Simulation summary

The (0001) surface of α-Ga2O3 [R-3c] (6.8 Å film) was studied in PBE0@PBE, where its electron affinity equals 3.5 eV. In the lab, Ga2O3 (C2/m) shows an electron affinity of 4 eV (approximate).
A sheet of Sn3SSe5 was studied in DFT-HSE06 (remark: doubtful), where its electron affinity equals 4.8 eV.
Within RPBE, the (1 1 1) facet of diamond (C) (6.2 Å slab, dangling bonds saturated with H) is found to have an electron affinity of 1.0 eV.
Within DFT-PBE, the (0 0 1) facet of diamond cubic Si (16.3 Å slab, dangling bonds saturated with H) is found to have an electron affinity of 4.0 eV.
The (1 0 0) facet of orthorhombic Li2Sr2CTe [Pmn21] (t_film = 6.2 Å) was studied in PBE+D3(BJ), where its electron affinity equals 1.9 eV.
The (11-20) surface of HgZnSSe [R3m] (8.1 Å film) was studied in DFT-r2SCAN, where its electron affinity equals 4.4 eV.
Within vdW-DF2, a sheet of W2MoS3Se3 [Cm] (2 layers) (remark: doubtful) is found to have an electron affinity of 4.2 eV.
A 2D form of trigonal ordered PtSe0.25S1.75 [P3m1] (layer count 1) was studied in PBE+D3(BJ) (remark: doubtful), where its electron affinity equals 4.6 eV.
The (11-20) surface of rhombohedral Al4C3 [R-3m] (8.3 Å film) was studied in rev-vdW-DF2, where its electron affinity equals 4.0 eV.
A (001) film of PbTe (about 10 Å thick, with Sn for the outermost Pb) was studied in DFT-PBEsol, where its electron affinity equals 4.0 eV.
Within revPBE+D3(BJ), the (0001) surface of β-Ge3N4 [P63/m] (6.2 Å film) is found to have an electron affinity of 4.7 eV.
Within DFT-PBEsol, a (100) thin film of BaHCl (thickness ~9 Å, Ca replacing the outermost Ba atoms) is found to have an electron affinity of 2.1 eV.
Within DFT-PBE, the (11-20) facet of rhombohedral La2ScAlO6 [R-3] (t_film = 11.1 Å) is found to have an electron affinity of 2.1 eV.
Within DFT-r2SCAN, the (1 1 0) facet of monoclinic Cd2V2O7 [C2/m] (t_film = 16.6 Å) is found to have an electron affinity of 4.5 eV.
Within DFT-PBEsol, the (11-20) surface of In4GaSb5 [R3m] (9.1 Å film) is found to have an electron affinity of 3.9 eV.
The (11-20) facet of rhombohedral ordered Sn0.25Ge0.75 [R3m] (6.4 Å slab, dangling bonds saturated with H) was studied in DFT-PBE, where its electron affinity equals 3.8 eV.
Within DFT-PBEsol, the (11-20) facet of rhombohedral ordered CdS0.5Se0.5 [R-3m] (t_film = 7.8 Å) is found to have an electron affinity of 5.0 eV.
The (1 0 0) facet of orthorhombic GaAl2Sb2As [Imm2] (t_film = 8.6 Å) was studied in r²SCAN+D3(BJ), where its electron affinity equals 4.0 eV.
Within DFT (LDA), the (0 1 0) facet of monoclinic ZnTiMoO6 [Cm] (t_film = 7.3 Å) is found to have an electron affinity of 4.5 eV.
A 2D form of monoclinic InGa2AlS6 [Cm] (layer count 1) was studied in HSE06@PBE (remark: doubtful), where its electron affinity equals 4.9 eV.
The (1 0 0) facet of tetragonal Cd2ZnSSe2 [I-4m2] (t_film = 6.3 Å) was studied in DFT-r2SCAN, where its electron affinity equals 3.9 eV.
Within DFT-PBE, the (0 1 0) facet of monoclinic GeSi2N4 [P21/m] (t_film = 4.5 Å) is found to have an electron affinity of 5.3 eV.
A 2D form of monoclinic ordered Hf0.5Zr0.5S2 [C2/m] (layer count 1) was studied in r²SCAN+D3(BJ), where its electron affinity equals 5.2 eV.
The (11-20) surface of MgSnN2 [R3m] (6.8 Å film) was studied in r²SCAN+D3(BJ), where its electron affinity equals 4.6 eV.